Simulation summary

## Mg₄N₈Nb₃Zr in R3̄m
r²SCAN results
interband ε2 (0.5 eV): 20
interband ε2 (0.75 eV): 3.9
interband ε2 (1 eV): 1.3
interband ε2 (1.25 eV): 0.48
interband ε2 (1.5 eV): 0.25
interband ε2 (2 eV): 0.21

## CoNiZn₂ in Cmmm
r²SCAN results
interband ε2 (3 eV): 11
interband ε2 (5 eV): 8.3

## Ca₂Ga₄Ni₃Rh in P4̄m2
r²SCAN results
interband ε2 (0.5 eV): 103
interband ε2 (0.75 eV): 62
interband ε2 (1 eV): 38
interband ε2 (1.25 eV): 30
interband ε2 (1.5 eV): 24
interband ε2 (2 eV): 15

## Pt₂RhW in I4̄m2
r²SCAN results
interband ε2 (3 eV): 35
interband ε2 (5 eV): 8.0

## GeTa₄Zn in P4/mcc
r²SCAN results
interband ε2 (3 eV): 17
interband ε2 (5 eV): 10

## Ni2Rh in Immm
r²SCAN results
interband ε2 (0.5 eV): 105
interband ε2 (0.75 eV): 80
interband ε2 (1 eV): 56
interband ε2 (1.25 eV): 47
interband ε2 (1.5 eV): 39
interband ε2 (2 eV): 27

## Zr2PN in P63/mmc
r²SCAN results
interband ε2 (3 eV): 15
interband ε2 (5 eV): 7.2

## KHg2-type Al₂Sr
r²SCAN results
interband ε2 (0.5 eV): 21
interband ε2 (0.75 eV): 20
interband ε2 (1 eV): 28
interband ε2 (1.25 eV): 29
interband ε2 (1.5 eV): 28
interband ε2 (2 eV): 34